According to harmonic transition-state theory on optB88-vdW//rev-vdW-DF2, the reaction Hf(HCl)Cp2NCl* → HfCp2NCl* + HCl* on Hf/N-terminated HfN(100) (remark: the same calculation in rev-vdW-DF2 missed its lab check on barriers; a reactant or product has no intact minimum) has a lg(k_fwd/s⁻¹) at 200 °C of 12.4, a lg(k_fwd/s⁻¹) at 300 °C of 12.5 and a lg(k_fwd/s⁻¹) at 400 °C of 12.5. According to PBEsol ΔSCF on r2SCAN geometries, a pair made of an indium substitutional and a phosphorus substitutional in Ge-I (at the measured lattice, charge 0, atom: In with 1 P at 2.56 Å and 3 Ge at 2.56 Å, part of the defect) (remark: such values missed their lab check, which had only other elements; one k-point can split like atoms by about 0.3 eV) has an In 3d XPS chemical shift vs. In on the Ge site (q = -1) of 0.48 eV. According to optB88-vdW on rev-vdW-DF2 geometries, an ordered monolayer of the phosphonic acid C6H6F9O3P (R-PO(OH)2 → RPO3H* + ½ H2, R = 1H,1H,2H,2H-perfluorohexyl) on pristine (0001) facet of Ru (3.17 molecules per square nanometre, with 2 in the computational cell) (remark: this kind of calculation missed its lab check; such changes were mostly too negative; noisy by about 0.05 eV) has a work function shift ΔΦ on coating of -0.41 eV. According to r2SCAN-D4/SMD//B3LYP-D4, the aqueous B(OH)2-OSi(OH)3 + H2O reaction (B-O cleavage, borosilicate glass cluster model) (microsolvated by 2 additional waters, in pure water, associative channel) (remark: this method missed its lab check) has a Gibbs free energy barrier at 25 °C (largest rise from the reactants or any preceding minimum) of 57.0 kJ mol⁻¹ and a per-bond log10 TST rate (rate in s⁻¹) in water alone at T = 25 °C of 2.8. At the RPBE on rescaled r2SCAN geometries level, interstitial N in Ni2Al3 (P-3m1) (under 1 bar each of NH3 and H2, if no compound forms) (remark: not checked against measurements; the lowest interstitial has a host atom off its site, which may take a high barrier to reach; in the undisturbed crystal it would dissolve less, bind to vacancies more strongly and perhaps move faster) shows a log10 of the equilibrium concentration of dissolved N in atoms per host atom at 100 °C of -18.9, a log10 of the equilibrium concentration of dissolved N in atoms per host atom at 400 °C of -9.6 and a log10 of the equilibrium concentration of dissolved N in atoms per host atom at 800 °C of -5.1. According to DFT-r2SCAN, Al on Si's site next to interstitial C in 4H-SiC (P63mc) (4H polytype, charge -1, on the Si site with 4 C at 1.88 to 1.89 Å and the C site with 4 Si at 1.88 to 1.90 Å) has a C Bader charge (one atom, 1.1 Å from the defect center) of -1.42 e, a C Bader charge (one atom, 1.4 Å from the defect center) of -1.54 e, a C Bader charge (one atom, 2.2 Å from the defect center) of -2.74 e, a Si Bader charge (one atom, 2.4 Å from the defect center) of 2.79 e, a Si Bader charge (one atom, 2.5 Å from the defect center) of 2.74 e and a C Bader charge (one atom, 2.5 Å from the defect center) of -2.79 e. According to r2SCAN + a Boltzmann size-effect model, the Ca-Pt-Cd compound Ca2Pt2Cd (Immm, #71) ((111) single crystal, transport along [1-10], fully diffuse surface scattering (p = 0)) (remark: not checked against measurements; its bulk resistivity comes from a calculation that missed its lab check) has a ρ(295 K) of a square wire, w = h = 5 nm of 35.4 micro-ohm cm, a ρ(295 K) of a square wire, w = h = 10 nm of 22.7 micro-ohm cm and a ρ(295 K) of a square wire, w = h = 20 nm of 16.1 micro-ohm cm. At the RPBE//r2SCAN+rVV10 level, the reaction Al* + 3 HCl(g) + DME(g) → Al vacancy holding 3 H + AlCl3(DME)(g) (DME = 1,2-dimethoxyethane) at a top Al atom (originally bonded to 3 O) on clean α-Al2O3(0001) surface (1.37 nm² surface cell) (remark: not checked against measurements) shows an overall reaction energy per removed atom of -2.01 eV. According to PBEsol on r2SCAN geometries, a single interstitial Y atom in a-LaAlO3 (in charge state +2, EF = (E_VBM + E_CBM)/2, averaged over the most favourable site per cell) (remark: not checked against measurements; a learned potential made the glass; charge or spin leaves the guest in some cells) has a solution energy referenced to bulk Y of -2.89 eV and a solution energy relative to an isolated Y atom of -7.50 eV. According to HISS, a nitrogen dopant on an oxygen site in rhombohedral LaAlO3 (R-3c, #167) (N↑ − N↓ equivalent to 2 μB at q = +1 and 1 μB at q = 0) (remark: one charge is never the lowest (negative U); the spin is unsure; such values missed their lab check) has a vertical PL energy, conduction band electron captured by the defect at q = +1 of 3.17 eV, an E_opt (vertical), electron photoionization to the conduction band from charge 0 of 5.50 eV, a vertical transition energy for radiative hole capture, initial charge state 0 of 0.66 eV and a vertical absorption energy for exciting a valence band electron to the defect at charge +1 of 2.99 eV. According to harmonic transition-state theory on optB88-vdW//rev-vdW-DF2, the reaction cyclo[CH(SiI)CHCHCHCH]* → cyclo[CH(Si)CHCHCHCH]* + I* on Si/Ti-terminated C54-TiSi2(131) (axes a < b < c) (remark: the same calculation in rev-vdW-DF2 missed its lab check on barriers) has a lg(k_fwd/s⁻¹) at 200 °C of 9.1, a lg(k_fwd/s⁻¹) at 300 °C of 9.7, a lg(k_fwd/s⁻¹) at 400 °C of 10.1 and a log10 of the reverse rate constant in s⁻¹ at 300 °C, per site at unit coverages of 1.2. At the r2SCAN+rVV10 level, initially bare In0.5Ga0.5As(110), after adsorbing 4.1 Cl per nm² (1.46 nm² cell) (remark: a rebuilt layer, which a real surface needn't reach; from a provisional projection; the alloy is an ordered stand-in) shows an avg. ICOHP (As–Ga back bonds, intact), before modification, surface As binding 1 added Cl of -5.09 eV and an avg. ICOHP (As–Ga back bonds, intact), after modification, surface As bound to 1 added Cl of -4.48 eV.